DFT results

crystal & case & theory & remark & isotropic HFCC for ¹³C [MHz] & dipolar ¹³C hyperfine coupling constant T (A∥ = a_iso + 2T) [MHz] \\
\hline
3C-SiC & iron replacing silicon, 3C polytype, charge 0, spin 2, about C3v symmetry, nucleus: C with 4 Si at 1.88 to 1.89 Å, 4.76 Å from the atom with the most spin, mean of 6 alike & r2SCAN on HSE06 geometries & may be spin-contaminated; in a test radical the isotropic part was over 25% off the all-electron value & 3.32 & 0.59 \\